Simulation summary

| Crystal | Space group | Method | Volume [Å³ per atom] |
|---|---|---|---|
| K5CuO2S | P4/mmm | r²SCAN+rVV10 | 25.9 |
| MgHf2Zn6 | P6/mmm | DFT (r2SCAN) | 16.5 |